crystal & space group & system & theory & remark & result \\
\hline
Al2B3N5 & Imm2 & - & HSE06@PBE & - & calculated E_gap 4.45 eV \\
MgAg6Cl8 & I4/mmm & Se(Cl) (6-fold site), 1 in 16 & WC & doubtful: it includes the strain energy of another functional's geometry & substitutional energy 1.41 eV \\
CoNiAl2 & Pmma & (100) surface, 6.1 Å film & PBE & doubtful: it includes the strain energy of another functional's geometry & E_surf 1.75 J/m2 \\
AgInCuSn(100) surface & Pmn2_1 & 6.2 Å film & PBEsol & - & electron work function 4.22 eV \\
lanthanum aluminum germanide & - & (110)-oriented slab, about 8 Å thick, with Sn for the outermost Al & r2SCAN & - & calculated E_gap 0.00 eV \\
Pb5S4Te(11-20) surface & R-3m & 6.5 Å film & optB86b-vdW & - & electron work function 4.46 eV \\
gold & - & (111)-oriented slab, about 12 Å thick, with Pt for the outermost Au & PBEsol & - & mean density of states in a window of roughly ±0.2 eV centred on E_F 0.593 states/eV per atom \\
HfVSe4 & C2/m & 2D form, 2 layers & PBEsol & - & mean density of states in a window of roughly ±0.2 eV centred on E_F 0.478 states/eV per atom; spin polarisation of the electronic states near the Fermi level 73.26 %; maximum site-projected spin moment 1.121 Bohr magnetons \\